Formula & Space group & Method & Vibrational free energy (50 K) [meV/atom] & Vibrational free energy (100 K) [meV/atom] & Vibrational free energy (200 K) [meV/atom] & Vibrational free energy (298 K) [meV/atom] & Vibrational free energy (600 K) [meV/atom] & Vibrational free energy (1000 K) [meV/atom] \\
\hline
TiFeRhGa & F-43m & r²SCAN & 39 & 37 & 25 & 2 & -110 & -318 \\
Tm$_2$Sn$_2$O$_7$ (thulium stannate) & Fd$\bar{3}$m & r²SCAN & 64 & 62 & 52 & 34 & -57 & -234 \\
K$_4$Ru(NO$_2$)$_6$ (potassium hexanitroruthenate(II)) & R$\bar{3}$ & r²SCAN & 87 & 84 & 71 & 51 & -45 & -222 \\
tetragonal TlInTe2 & I4/mcm & r²SCAN+rVV10 & 12 & 1 & -36 & -85 & -281 & -602 \\
LiLaO$_2$ (lithium lanthanum oxide) & P2$_1$/c & r²SCAN & 56 & 54 & 44 & 26 & -68 & -250 \\
AgCuPdF$_6$ (silver copper palladium fluoride) & P4$_2$nm & r²SCAN & 41 & 38 & 23 & -2 & -120 & -334 \\
Ba$_2$CaAl$_2$As$_4$ (barium calcium aluminum arsenide) & C2/m & r²SCAN+rVV10 & 30 & 25 & 4 & -28 & -169 & -414 \\
CaCuMnTe$_3$ (calcium copper manganese telluride) & P2$_1$/m & r²SCAN+rVV10 & 20 & 13 & -14 & -53 & -217 & -494 \\
Ba2Zr3O8 & C2/m & r²SCAN & 58 & 56 & 45 & 26 & -71 & -255 \\
BaAu$_2$SnSe$_4$ (barium gold tin selenide) & I222 & r²SCAN+rVV10 & 19 & 11 & -20 & -62 & -236 & -526 \\
Fe$_3$Sr$_2$O$_3$Se$_2$ & Pbam & r²SCAN & 38 & 35 & 19 & -8 & -131 & -353 \\
LiSrNiF$_6$ (lithium strontium nickel fluoride) & P$\bar{3}$1c & r²SCAN+U & 50 & 47 & 35 & 13 & -93 & -290 \\
FHoMoO4 & P2_1/c & r²SCAN & 67 & 65 & 54 & 35 & -58 & -237 \\
orthorhombic silicon(IV) sulfide & - & r²SCAN+rVV10 & 56 & 53 & 39 & 16 & -89 & -286 \\
Mg5Pd10Si16 & F-43m & r²SCAN & 43 & 40 & 27 & 4 & -108 & -315 \\
Cu$_2$FeInS$_4$ (copper iron indium sulfide) & I$\bar{4}$2m & r²SCAN & 37 & 33 & 15 & -12 & -139 & -366 \\
C$_8$H$_{10}$N$_4$O$_2$ & P2$_1$/c & r²SCAN+rVV10 & 215 & 214 & 210 & 202 & 160 & 67 \\
FeI2 & C2/m & r²SCAN+U+rVV10 & 17 & 9 & -21 & -64 & -238 & -529 \\
CaVB$_2$O$_6$ & P$\bar{1}$ & r²SCAN+U & 98 & 97 & 91 & 80 & 13 & -125 \\
W$_3$Ni$_3$C (tungsten nickel carbide) & Fd$\bar{3}$m & r²SCAN & 44 & 42 & 27 & 2 & -113 & -323 \\
LaBa$_2$SbO$_6$ & R$\bar{3}$ & r²SCAN & 51 & 48 & 33 & 9 & -102 & -307 \\
AlKSiO$_4$ & P31c & r²SCAN & 85 & 83 & 73 & 57 & -26 & -187 \\
scandium tin tantalum oxide ScSnTaO6 & P4_2nm & r²SCAN & 70 & 68 & 61 & 46 & -36 & -198 \\
TlTi2(PO4)3 & R-3c & r²SCAN & 88 & 86 & 77 & 62 & -18 & -174 \\
NaMnCl$_3$ (sodium manganese trichloride) & R$\bar{3}$ & r²SCAN+U & 28 & 24 & 3 & -29 & -170 & -416 \\
BeSnSb2 & I-42d & r²SCAN+rVV10 & 37 & 32 & 12 & -19 & -153 & -390 \\
HgAg$_2$GeTe$_4$ & I$\bar{4}$ & r²SCAN+rVV10 & 16 & 7 & -26 & -71 & -254 & -555 \\
YMn8Fe4 & Cm & r²SCAN & 34 & 32 & 16 & -10 & -132 & -354 \\
LiH$_2$PO$_4$ (monolithium phosphate) & Pna2$_1$ & r²SCAN & 147 & 145 & 139 & 129 & 70 & -52 \\
C4H12N2NiO6S2 & P21/c & r²SCAN+rVV10 & 206 & 205 & 200 & 191 & 144 & 44 \\
Ba$_7$AlB$_6$O$_{18}$ & R$\bar{3}$ & r²SCAN & 81 & 78 & 66 & 47 & -45 & -220 \\
InAlTeO6 & P-31c & r²SCAN & 80 & 79 & 73 & 60 & -11 & -160 \\